Computed values

amorphous Al2O3 on amorphous In3GaZn2O8, O atom (bonded to 3 Al at 1.79 to 1.92 Å; 2.7 Å from the defect's centre; 5.4 Å into the amorphous Al2O3 from the other interface) at an O vacancy with added F (charge +1; 5.1 Å into the amorphous Al2O3 from the interface) in a stack | HSE06 (remark: one small model of the interface) | ground-state intrinsic atomic orbital charge q_IAO of O -0.88 e
nitrided SiO2 on the polar faces of 4H-SiC, O atom (bonded to 2 Si at 1.62 to 1.68 Å with an angle of 118°; 3.1 Å from the defect's centre; 4.0 Å into the amorphous SiO2 from the interface at the Si face (0001) of 4H-SiC) at interstitial H (charge +1; 1.4 Å into the amorphous SiO2 from the interface at the Si face (0001) of 4H-SiC) in a stack | HSE06 (remark: one small model of the interface) | ground-state intrinsic atomic orbital charge q_IAO of O -0.89 e
HfO2 on Si(001), O atom (bonded to 1 Si at 1.61 Å and 1 Hf at 1.98 Å with an angle of 155°; 3.2 Å from the defect's centre; 0.9 Å into the amorphous HfO2 from the interface) at a Si dangling bond (backed by three Si) (charge 0; spin moment 1 μB; 0.7 Å into the Si from the interface) in a stack | HSE06 (remark: one small model of the interface) | ground-state intrinsic atomic orbital charge q_IAO of O -0.84 e
a-Al2O3 on a-SiO2, O atom (bonded to 1 Si at 1.70 Å and 2 Al at 1.85 to 1.94 Å; 4.7 Å from the defect's centre; 0.8 Å into the amorphous Al2O3 from the interface) at an O vacancy (charge +2; 2.6 Å into the amorphous Al2O3 from the interface) in a stack | HSE06 (remark: one small model of the interface) | ground-state intrinsic atomic orbital charge q_IAO of O -0.87 e
Al2O3/Al0.25Ga0.75N(0001), O atom (bonded to 3 Al at 1.74 to 1.84 Å; 3.3 Å from the defect's centre; 1.4 Å into the amorphous Al2O3 from the interface at the N face (000-1) of Al0.25Ga0.75N) at an N dangling bond (backed by two Ga and one Al) with O in place of the N (charge 0; 1.2 Å into the Al0.25Ga0.75N from the interface at the N face (000-1) of Al0.25Ga0.75N) in a stack | HSE06 (remark: one small model of the interface; the glass has partly ordered) | ground-state intrinsic atomic orbital charge q_IAO of O -0.90 e
orthorhombic Hf0.5Zr0.5O2(100)/amorphous SiO2 stack, O atom (bonded to 2 Si at 1.62 to 1.63 Å with an angle of 143°; 5.2 Å from the defect's centre; 4.5 Å into the amorphous SiO2 from the other interface) at an O vacancy (charge 0; 4.6 Å into the amorphous SiO2 from the interface) in a stack | HSE06 (remark: one small model of the interface; the alloy is an ordered stand-in) | ground-state intrinsic atomic orbital charge q_IAO of O -0.92 e
amorphous Al2O3 on amorphous InGaZnO4, added O atom (bonded to 1 O at 1.45 Å, 1 Ga at 1.87 Å and 1 In at 2.29 Å; 5.3 Å into the amorphous InGaZnO4 from the interface) at interstitial O (charge 0; 5.3 Å into the amorphous InGaZnO4 from the interface) in a stack | HSE06 (remark: one small model of the interface; includes a wider rearrangement of the stack) | ground-state intrinsic atomic orbital charge q_IAO of O -0.45 e